formula & system & theory & remark & result \\
\hline
otherwise H-terminated Si(001)-(2×1) with nonrebonded SB steps & reaction SiCl4(g) → SiCl3* + Cl* (dissociative adsorption) at two neighbouring atoms of a step's edge (bare Si and bare Si), surface supercell of 4.73 nm² & r2SCAN+rVV10 & not checked against measurements & energy of adsorption before reaction, with negative values for bound states -0.37 eV; energy of the product relative to the separated reactants -2.15 eV \\
HfF$_4$(100) surface with one added formula unit of HfF$_4$ & ligand transfer F* + TiCl4 → Cl* + TiFCl3, which hands Cl to the added Hf atom (originally bonded to 6 F), cell area 1.52 nm² & HSE06-D3(BJ)//r2SCAN+rVV10 & not checked against measurements & energy of adsorption before the reaction step (negative if bound) -1.04 eV; reaction energy ΔE = E(separated products) − E(separated reactants) 0.03 eV; energy of the adsorbed product state with respect to the separated reactants -1.05 eV; desorption energy (E$_{des}$) of the gas-phase product 1.09 eV \\
α-AlF3(01-12) with one added AlF3 unit & ligand transfer F* + AlH(CH3)2 → H* + AlF(CH3)2, which hands H to the added Al atom (originally bonded to 5 F), 1.92 nm² cell & r2SCAN+rVV10 & not checked against measurements & energy of adsorption before the reaction step (negative if bound) -2.50 eV; reaction energy ΔE = E(separated products) − E(separated reactants) -0.20 eV \\
amorphous SiO$_2$ surface with 4.1 OH nm⁻² & etch step (*O)2SiF(OH) + HF(g) → (*O)2SiF2 + H2O(g) (HF replacing OH), initial Si site coordination: 1 F at 1.59 Å + 3 O at 1.59/1.61/1.63 Å, A$_{cell}$ = 1.45 nm² & RPBE//r2SCAN+rVV10 & not checked against measurements; one patch of a glass that a learned potential made; one site of one small amorphous model; the reference surface relaxed to a lower form; the surface is metastable, as it has a lower form & energy of adsorption before the reaction step (negative if bound) -0.19 eV; reaction energy ΔE = E(separated products) − E(separated reactants) -0.17 eV; energy of the adsorbed product state with respect to the separated reactants -0.10 eV; desorption energy (E$_{des}$) of the gas-phase product -0.07 eV \\
OH-terminated amorphous InGaZnO$_4$ (6.9 OH/nm²) & reaction O-Ga(NMe2)2* + H2O → O-Ga(NMe2)(OH)* + HNMe2 (co-reactant's ligand exchange; following O-H* + Ga(NMe2)3 → O-Ga(NMe2)2* + HNMe2; the grafted Ga is bonded to one O and one OH of the surface), surface supercell of 1.16 nm² & rev-vdW-DF2//r2SCAN+rVV10 & not checked against measurements; one patch of a glass that a learned potential made & energy of adsorption before reaction, with negative values for bound states -0.58 eV; net reaction energy including product desorption, from separated reactants to separated products -0.36 eV; pre-desorption reaction energy, from separated reactants to adsorbed products -0.36 eV; E$_{des}$ of the gaseous product 0.00 eV \\
fluorinated bixbyite Y$_2$O$_3$(111) surface with 3.1 bridging F/nm² & etch step *YF2 + HCl(g) → *YF2-Cl + H (on 1 O) (HCl splitting its H-Cl bond), in-plane cell area of 1.94 nm² & HSE06-D3(BJ)//r2SCAN+rVV10 & not checked against measurements & energy change on adsorption of the intact reactant (negative if bound) -0.46 eV; E(product) − E(separated reactants) -1.85 eV \\
Cl-covered Si(001)-2×1 & reaction PH3(g) + Cl* → PH2* + HCl(g) (exchange with a surface group; the two bonds swap partners) at a surface Ge atom next to Ge, 2.36 nm² cell & r2SCAN+rVV10 & not checked against measurements & energy of adsorption before reaction, with negative values for bound states -0.13 eV; net reaction energy including product desorption, from separated reactants to separated products 0.17 eV; pre-desorption reaction energy, from separated reactants to adsorbed products 0.43 eV \\
clean surface of amorphous Al$_2$O$_3$ & ligand transfer O* + NbF5 → O-NbF4* + F*, which hands F to a top Al atom (originally bonded to 3 O), cell area 1.11 nm² & r2SCAN+rVV10 & not checked against measurements; a ligand has nearly transferred in the adsorbed state; one patch of a glass that a learned potential made; other bonds change too & energy of adsorption before the reaction step (negative if bound) -3.14 eV \\
β-Si3N4(0001) with 6.0 OH and 6.0 NH per nm² & etch step (*N)2(*NH)Si(OH) + HF(g) → (*N)2SiF(OH)···*NH2 (HF adding across the Si-N back bond (to *NH)), 1.50 nm² cell & HSE06-D3(BJ)//r2SCAN+rVV10 & not checked against measurements; the surface is metastable, as it has a lower form & energy change on adsorption of the intact reactant (negative if bound) -0.52 eV; E(product) − E(separated reactants) 0.50 eV \\
bare GaN (11-20) surface & reaction SiH2Cl2(g) → SiH2Cl* + Cl* (dissociative adsorption; SiH2Cl goes to the N atom and Cl to the Ga atom) at two bonded surface atoms (bare Ga and bare N), simulation cell of area 1.14 nm² & RPBE//r2SCAN+rVV10 & not checked against measurements & energy change on reactant adsorption (adsorbed minus separated) 0.05 eV; energy of reaction from isolated reactants to product -1.05 eV \\
bare rutile-phase TiO$_2$(110) slab & etch step F2(g) → F (on 1 O) + F (on 1 Ti) (F2 breaking its F-F bond), cell area 1.15 nm² & r2SCAN+rVV10 & not checked against measurements; sensitive to the slab's thickness & energy of adsorption before the reaction step (negative if bound) -0.31 eV; E(product) − E(separated reactants) -2.72 eV \\
otherwise H-covered 4H-SiC(0001) with bilayer steps & reaction SiF4(g) → SiF3* + F* (dissociative adsorption; SiF3 goes to the C atom and F to the Si atom) at an atom of a step's edge and a top atom bonded to it (bare C and bare Si), 2.62 nm² cell & rev-vdW-DF2//r2SCAN+rVV10 & not checked against measurements & energy of adsorption before reaction, with negative values for bound states -0.28 eV; energy of the product relative to the separated reactants -2.40 eV \\